First-principles data

According to harmonic transition-state theory on rev-vdW-DF2, the O*-assisted conversion of Mo(acac)2* to Mo(CH₃C(O)CC(CH₃)O)(acac)* + OH* on Mo(110) (acac: acetylacetonate) (remark: this method missed its lab check on barriers; the barrier may be too low, as DFT didn't follow the whole path) has a log₁₀(k1/s⁻¹), forward step, per site with θ = 1 for each adsorbed reactant, T = 200 °C of -4.3, a log₁₀(k1/s⁻¹), forward step, per site with θ = 1 for each adsorbed reactant, T = 300 °C of -1.4, a log₁₀(k1/s⁻¹), forward step, per site with θ = 1 for each adsorbed reactant, T = 400 °C of 0.6 and a log10(k_rev/s⁻¹) at 300 °C, per site at unit coverages of 3.7. At the rev-vdW-DF2 level, the reaction Mo(CH3C(CH2)(CH3)N)((CH3)3CN)(N(CH3)2)2* → Mo((CH3)3CN)(N(CH3)2)2* + CH3C(CH2)(CH3)N* on Si-terminated hexagonal MoSi2(10-11) (remark: this method missed its lab check; the saddle has no imaginary mode on a rigid slab; the barrier may be too low, as DFT didn't follow the whole path) shows a reaction barrier measured from the adsorbed reactant of 0.96 eV. At the r2SCAN-D4//ωB97X-D3(BJ) level, gas-phase negative ion formation via e⁻ + CoOF → CoO⁻ + F (remark: not checked against measurements; a ground state's spin is unsure) shows a thermochemical threshold at 0 K of 3.63 eV. At the PBE0-D3(BJ)//ωB97X-D3(BJ) level, gaseous RhO3⁺ (triplet, cation of: rhodium trioxide) (remark: the singlet is spin-contaminated, so the true gap may differ much; a ground state's spin is unsure) shows an electronic energy of the singlet state with respect to the triplet state of 0.11 eV. According to LDA, wurtzite-structure Al₀.₇₅Sc₀.₂₅N with 16.7% of its cation sites occupied by La (uniform switching path through layered-hexagonal, (0001) film, ε_biax = -2%, one quasirandom Al₂₈Sc₁₂La₈N₄₈ cell) (remark: the same calculation in r2SCAN+rVV10 missed its lab check; real films switch at far lower fields) has a forward-switching intrinsic Ec, from the steepest gradient of the energy–polarization path of 34.0 MV/cm and a homogeneous-switching coercive field from the path's steepest slope, backward of 39.2 MV/cm. According to r2SCAN, TiSi₂ [Fddd] (C54 phase, b < a < c, uniaxial tension along [011], all other stress components relaxed) (remark: past the first instability in r2SCAN) has an elastic strain energy per atom under a tensile strain of 12.5% of 168.7 meV/atom, an elastic strain energy per atom under a tensile strain of 15% of 224.9 meV/atom, an elastic strain energy per atom under a tensile strain of 17.5% of 282.9 meV/atom and an elastic strain energy per atom under a tensile strain of 20% of 340.0 meV/atom. According to r2SCAN, an H that isn't a hydroxyl's at an O vacancy holding one H (charge 0; with one electron trapped on metals) in gallium zinc oxide (amorphous, 2 Ga per 1 Zn) (remark: not checked against measurements; a learned potential made the glass; such forms are almost never the stable ones; some sites may ionize in a larger cell) has an A_iso(¹H) (avg. of 14 sites) of 52 MHz, a lowest isotropic hyperfine constant of ¹H across 14 sites of 1 MHz, an A_iso(¹H) (maximum of 14 sites) of 146 MHz, a SD (1σ) of ¹H a_iso over 14 sites of 53 MHz, an isotropic ¹H hyperfine coupling (mean over the 6 sites where it's bonded to 2 Ga) of 82 MHz and an isotropic ¹H hyperfine coupling (mean over the 7 sites where it's bonded to 1 Ga and 1 Zn) of 28 MHz. According to CCSD(T)//ωB97X-D3(BJ), the gas-phase reaction e + AlClI → AlCl + I⁺ + 2e (remark: not checked against measurements) has a thermochemical threshold at 0 K of 11.74 eV.